DFT results

Formula	Space group	Functional	Cohesive energy per atom [eV per atom]
Ba2CaF6	Immm	AFQMC	5.352
BaSrCl₂Br₂	P4mm, #99	AFQMC	4.221
SbSeBr	P3m1, #156	AFQMC	2.700
KHS	R3m	AFQMC	3.004